Computed values

| Compound | Symmetry | Case | Theory | Remark | Result |
|---|---|---|---|---|---|
| hydrogenated a-C containing 36 atom % H (C96H54 supercell) | - | one NH3 molecule, at one cell's bottleneck, in a ring of 27 C atoms, centred 1.45 Å from the nearest atom of the undisturbed glass, closest contact H to H 1.68 Å | r²SCAN+rVV10 | the glass is a bond-switching model; for the intact gas, which may also react with the glass | length of the hop over the barrier 8.4 Å; largest net move of an atom of the glass in the hop over the barrier 0.2 Å; barrier of that single hop from its shallower side (at coarser settings) 1.56 eV; barrier of that single hop from its deeper side (at coarser settings) 1.65 eV |
| pristine surface of amorphous InGaZnO4 | - | C atom (in C6H15InN; bonded to 2 H, N and C) of reacted (3-dimethylaminopropyl)dimethylindium (split into C6H15InN (on O) and CH3 (on In)), coverage 0.86 per nm² | PBEsol ΔSCF on r²SCAN+rVV10 geometries | not checked against measurements; one small patch, and a learned potential made the glass; other products may be lower | core-level C 1s binding-energy shift (relative to C bonded to 2 H, N and C in gaseous InMe2(dmp)) -0.05 eV |
| quartz (silicon dioxide) | P3_221 | Ir interstitial (Ir_i), charge +1, spin 1, about C2 symmetry, nucleus: Ir with 2 O at 2.08 Å, part of the defect and with the most spin | r²SCAN on HSE06 geometries | - | net spin on the atom (in its Voronoi cell) 1.667 electrons |
| cerium-doped tetragonal ZrO2 (P42/nmc) at 6.25% cation substitution, dopants stacked in consecutive adjacent cation planes normal to the polar structure's c axis | - | stress-free, Zr30Ce2O64 cell | DFT (LDA) | - | shortest edge of the pseudocubic cell 5.053 Å; middle edge of the pseudocubic cell 5.055 Å; longest edge of the pseudocubic cell 5.125 Å |
| Nb(110) slab with a single Mg-for-Nb substitution at 2.2 Å depth | - | - | rev-vdW-DF2 | - | height of Mg above the clean surface's top atoms -2.25 Å; displacement of Mg from the lattice site 0.01 Å; distance from Mg to the nearest Nb 2.87 Å; Bader charge of Mg 1.43 e; largest displacement of a host atom 0.10 Å |
| ion-pair production in the gas phase (e + GeS2 → GeS⁺ + S⁻ + e) | - | - | B2GP-PLYP-D3(BJ)//ωB97X-D3(BJ) | not checked against measurements | thermochemical threshold energy at 0 K 10.61 eV |
| adsorbed Co(CO)4 on Co/Si-terminated CoSi2(110) | - | - | rev-vdW-DF2 | a pose with a barely broken bond is lower; some starts fell apart, so it may be short-lived | zero-point energy change on adsorption 0.01 eV; net Bader charge on the adsorbate -1.15 e; work function change on adsorption (one adsorbate per 1.21 nm²) 0.17 eV; highest harmonic wavenumber of the adsorbate 2047 cm-1 |
| COH adsorbed on the Si-terminated NbSi2(10-12) surface | - | - | rev-vdW-DF2 | this method missed its lab check | formation energy (against CH4(g), H2O(g) and H2(g)) 1.82 eV |
| the gas-phase protolysis Pt(MeCp)(CH3)3 + HCl → Pt(CH3)3Cl + MeCpH | - | MeCpH: 1-methylcyclopentadiene | ωB97X-D3(BJ) | - | Pt-C distance (reacting bond in the first reactant) 2.31 Å; Pt-C Mayer bond order (reacting bond in the first reactant) 1.36; Hirshfeld charge on the Pt in the first reactant 0.49 e; H-Cl distance (reacting bond in the second reactant) 1.28 Å; H-Cl Mayer bond order (reacting bond in the second reactant) 0.99 |
| gas-phase dissociative electron attachment e⁻ + TiCp(NMe2) → Ti(NMe2)⁻ + Cp | - | - | r²SCAN-D4//ωB97X-D3(BJ) | not checked against measurements | thermochemical threshold energy at 0 K 3.72 eV |
| ion-pair production in the gas phase (e + InHBr2 → InBr2⁺ + H⁻ + e) | - | - | PBE0-D3(BJ)//ωB97X-D3(BJ) | not checked against measurements | thermochemical threshold energy at 0 K 9.89 eV |
| one N atom replacing one O atom in amorphous In-Zn oxide (In:Zn atomic ratio 1:2) | - | at an O site originally bonded to Zn at 1.93 Å, Zn at 2.07 Å, Zn at 2.07 Å, Zn at 2.15 Å, Zn at 2.16 Å | HISS | a learned potential made the glass; not checked against measurements, and a related check on crystals missed; a single hole may be bound too weakly; one site in one model | effective correlation energy U -0.42 eV |